According to r²SCAN, Al3As6Ga2In (P3m1, No. 156) has a unit-cell edge length a of 4.049 Å, a unit-cell edge length c of 20.05 Å, a density of 4.577 g/cm3 and a mean nearest-neighbor separation of 2.473 Å.